Simulation summary

monoclinic (P21/c) Hf0.5Zr0.5O2 with Ga on 12.5% of the cation sites and compensating vacancies on 3.12% of the O sites, clamped to the polar phase's (001) plane at -2% biaxial strain, in its own lowest orientation, one quasi-random Hf14Zr14Ga4O62 cell by r²SCAN+rVV10 (remark: not checked against measurements) → energy relative to the polar o-phase (Pca2_1) film -37.1 meV per formula unit